Calculated properties

When a substitutional antimony atom (Sb_S) in elemental sulfur (space group P3₁21) (1 in 27) is calculated with HSE06@PBE (remark: doubtful), the theoretical max. energy gap near E_F is 1.645 eV. Experiment gives undoped S (Fddd) a band gap of 2.5 eV.
When the (001) surface plane of Hf₂TiC₃ (space group Immm) (4.8 Å film) is calculated with PBE, the vacuum work function is 3.5 eV.